Task: estimate the DFT-r2SCAN result for NbTi₃P₂ (I4mm, #107).
Answer: K0 174 GPa

Task: estimate the DFT-r2SCAN result for Hg2MgO3 (Cmc21).
Answer: K0 104 GPa

Q: What does DFT-PBEsol give for Ga2B4AsSb5 (Pmm2)?
A: The K0 is 86 GPa.

Q: What does MACE-MPA-0 (machine-learned potential) give for Ca₄SbSe₂Cl (I4/mmm, #139)?
A: The K0 is 39 GPa.

Q: What does DFT-r2SCAN give for Al (Pm-3n, #223)?
A: The K0 is 87 GPa.
As measured, Al (Fm-3m) has a bulk modulus of 72.2 GPa (isothermal).

Task: estimate the DFT-PBEsol result for Cs₂AgCoCl₆ (P-3m1, #164).
Answer: K0 10 GPa

Q: What does SevenNet-0+D3(BJ) (machine-learned potential) give for ScInGaAlO₆ (R3, #146)?
A: The K0 is 152 GPa.

Q: What does PET-MAD-S 1.6 (machine-learned potential) give for BaVAsO₆ (P312, #149)?
A: The K0 is 109 GPa.

Task: estimate the PET-OMat-S (machine-learned potential) result for LaSiBi₂ (P4/mmm, #123) (at the lattice parameters of LaGeBi₂).
Answer: K0 50 GPa

Task: estimate the MACE-MPA-0 (machine-learned potential) result for Cr₂FePtNi₂ (P4mm, #99).
Answer: K0 170 GPa

Task: estimate the PET-OMat-S (machine-learned potential) result for Hf₂NbAl (Cmcm, #63).
Answer: K0 117 GPa

Task: estimate the DFT-PBEsol result for ScIn2YN4 (Pmm2).
Answer: K0 131 GPa